Calculated properties

formula & space group & system & method & remark & result \\
\hline
Hf1 O6 V2 & C222 & ferromagnetic (110) planes stacked antiferromagnetically & GGA-PBE & - & computed band gap 0.0 eV \\
Ge2SiC & P3m1 & -1.5% biaxial strain in the (0001) plane & GGA-PBE & - & mean Fermi velocity 4.633 10⁵ m/s; energy relative to the unstrained cell 4.863 meV/atom; mean in-plane stress, positive in tension -2.886 GPa \\
C1 Cr2 Ge1 & P6$_3$/mmc & fixed Ti$_2$CGe cell & GGA-PBEsol & - & density of states within about 0.2 eV of the Fermi level 0.762 states/eV per atom; spin polarisation near the Fermi level 21.90 %; largest spin moment on one atom 1.157 μB \\
CaCu5-type LaNi5 & P6/mmm & +0.8% biaxial strain in the (0001) plane & GGA-PBEsol & - & strain normal to the (0001) plane -0.591 % \\
Ru3 W2 & I4/mmm & - & GGA-PBE & - & density of states within about 0.2 eV of the Fermi level 0.940 states/eV per atom \\
PbSiN2 & P3m1 & - & LDA & doubtful & mean electron effective mass 0.53 m_e \\
Hf2 O8 Ta1 Y1 & I-4 & - & GGA-PBEsol & - & mean electron effective mass 1.87 m_e \\
Ge1 Si1 Sn1 & Pmm2 & - & PET-OMAD-S (machine-learned potential) & - & volume 25 Å³/atom \\